Calculated properties

alpha-CaF2 by vdW-DF-cx → isotropic shear modulus 41.3 GPa, polycrystalline Young's modulus E 106 GPa, isotropic Poisson ratio ν 0.286, C11 162 GPa, C12 42.9 GPa, C13 42.9 GPa; vs experiment: shear modulus = 42 GPa (cubic, 293 K, polycrystal average from single-crystal data), Young's modulus = 108 GPa (cubic, polycrystal, 293 K), Poisson's ratio = 0.29 (fluorite), C11 = 165 GPa (single crystal, 220 K), C12 = 44.8 GPa (single crystal)
osbornite (TiN) by optB86b-vdW → isotropic shear modulus 196 GPa, polycrystalline Young's modulus E 481 GPa, isotropic Poisson ratio ν 0.225, C11 626 GPa, C12 125 GPa, C13 125 GPa; vs experiment: shear modulus = 173 GPa (Brillouin scattering), Young's modulus = 340 GPa, Poisson's ratio = 0.25, C11 = 625 GPa (cubic), C12 = 165 GPa (cubic)